Compound & Space group & Case & Functional & Remark & Total energy with respect to the P$\bar{3}$m1 configuration with 20% unlike-atom pairs [meV/atom] \\
\hline
trigonal W$_2$SSe$_3$ & No. 164 & P-3m1 order with 5% unlike pairs & HSE & doubtful: it includes the strain energy of another functional's geometry & -0.112 \\